- N on O's site in amorphous InGaZnO4 (cooled at 270 K/ps), at an O site originally bonded to Ga at 1.88 Å, In at 2.08 Å, Zn at 2.28 Å, In at 2.36 Å: HSE06 (relaxed in HSE06) (remark: a learned potential made the glass; not checked against measurements, and a related check on crystals missed; one site in one model; includes a lasting rearrangement of the glass) correlation energy U 0.06 eV